Calculated properties

Q: What does r2SCAN+D4 give for Cd2Hg4ZnTe7 (cadmium mercury zinc telluride) in Cm?
A: The calculated gap between the highest occupied and lowest unoccupied levels is 0.050 eV.

Task: estimate the HSE06+D3(BJ) result for neutral Ga on the Se site (site 3 of 3) in ordered GaSe0.75S0.25 in P-6m2 (48-atom cell).
Answer: calculated gap between the highest occupied and lowest unoccupied levels 0.000 eV

Q: What does r2SCAN0 give for a Sb substitutional on Te (site 2 of 4) in Cd5 Se2 Te4 Zn1 in P3m1 (1 in 16)?
A: The calculated gap between the highest occupied and lowest unoccupied levels is 0.000 eV.

Task: estimate the r²SCAN result for a C substitutional on N (site 6 of 8) in ordered Sc0.5Ga0.125Al0.375N in Cm (1 in 24).
Answer: calculated gap between the highest occupied and lowest unoccupied levels 1.166 eV

Q: What does HSE06+D3(BJ) give for a Ni substitutional on In (site 2 of 2) in ε-indium monoselenide in P-6m2 (1 in 16)?
A: The calculated gap between the highest occupied and lowest unoccupied levels is 0.000 eV, the net spin magnetization integrated over the cell is 1 μ_B and the largest on-site spin moment is 1.050 μ_B.

Q: What does r2SCAN+D3(BJ)-ATM give for a neutral N-site vacancy (site 4 of 5) in ordered In0.4Al0.6N in R3m (40-atom cell)?
A: The calculated gap between the highest occupied and lowest unoccupied levels is 0.000 eV.

Q: What does r2SCAN+D3(BJ)-ATM give for a P substitutional on As (site 4 of 4) in ordered In0.875Ga0.125As0.5Sb0.5 in Pm (1 in 8)?
A: The calculated gap between the highest occupied and lowest unoccupied levels is 0.000 eV.

Q: What does DD-r2SCANH give for B substituting for C (site 2 of 4) in NaC4N3 in P-1 (12.5% B)?
A: The calculated gap between the highest occupied and lowest unoccupied levels is 0.000 eV.

Task: estimate the BLYP result for an Ir substitutional on Li in lithium niobite in P63/mmc (25% Ir) (remark: doubtful: the moment doesn't fit the electron count, so bands are partly filled on this k-mesh).
Answer: calculated gap between the highest occupied and lowest unoccupied levels 0.000 eV

Q: What does HSEsol give for ordered Hg0.8Zn0.2Se0.4Te0.6 in Imm2?
A: The calculated gap between the highest occupied and lowest unoccupied levels is 0.000 eV.

Q: What does HSE06 give for a neutral P vacancy (site 1 of 2) in Ga2PAs in Pmc21 (32-atom cell) (remark: doubtful: a missing or small moment may come from starting with too little spin, or none)?
A: The calculated gap between the highest occupied and lowest unoccupied levels is 0.000 eV, the net spin magnetization integrated over the cell is 0.000 μ_B and the largest on-site spin moment is 0.000 μ_B.

Q: What does DD-PBE0 give for ScZn2BiO6 in R3?
A: The calculated gap between the highest occupied and lowest unoccupied levels is 3.160 eV.

Task: estimate the PBEsol result for Al substituting for Sn in CaSn2S3 in I4/mmm (1 in 10).
Answer: calculated gap between the highest occupied and lowest unoccupied levels 0.000 eV

Task: estimate the PBEsol result for neutral Ga on the Sb site (site 6 of 7) in In3Ga3AlSb7 (indium gallium aluminum antimonide) in Cm (42-atom cell).
Answer: calculated gap between the highest occupied and lowest unoccupied levels 0.000 eV

Task: estimate the HSE06 result for a Pb substitutional on Ti in SrTiF5 (strontium titanium fluoride) in C2/c (1 in 4) (remark: doubtful: the run may have ended in a false, metastable or unconverged electronic or spin state).
Answer: calculated gap between the highest occupied and lowest unoccupied levels 0.124 eV

Task: estimate the HSE03 result for a Ge substitutional on P in Cs1 H1 Na1 P1 in P3m1 (25% Ge) (remark: doubtful: the cells may differ in a second way, such as a distortion that only some of them made, so their differences needn't come from the stated change).
Answer: calculated gap between the highest occupied and lowest unoccupied levels 0.317 eV